| Compound | Space group | Method | Result |
|---|---|---|---|
| Al4N12ReW5 | Amm2 | DFT-r2SCAN | net magnetic moment 0.00 μB per atom |
| BiAsO3 | P212121 | DFT-r2SCAN | bulk modulus 42 GPa |